Calculations on a Pd₆Au₅In(001) slab (#71) (slab thickness = 6.2 Å) with HSE06 (remark: doubtful: the k-mesh, or the interpolation on it, may be too coarse) yield a work function of 5.10 eV.

With PBEsol, we obtain for a neutral yttrium-site vacancy in Y₂Co₂Ga (#127) (30 atoms per supercell, pure elements as reference) (remark: doubtful: it relaxed to a cell whose proportions differ from the given one's by over 8%) a formation energy of 3.43 eV.